First-principles data

Calculations on diffusion of the interstitial C along the coincidence interface of Al3Sc(111) with N-terminated wurtzite AlN(000-1) (domain-matched at 4:13 surface unit cells, 13.9° twist, AlN carrying strains of 3.2% and 3.2%) with r2SCAN (remark: this method missed its lab check; an idealized interface) yield a defect formation energy at the boundary minus that of the same defect in bulk Al3Sc of -1.32 eV.